DFT results

We ran r²SCAN+D3(BJ)-ATM on Ca3CdO4 [No. 47] (-1% biaxial strain in the (001) plane) and found that its energy relative to the unstrained structure is 2.159 meV per atom and its mean in-plane stress (negative in compression) is -2.606 GPa.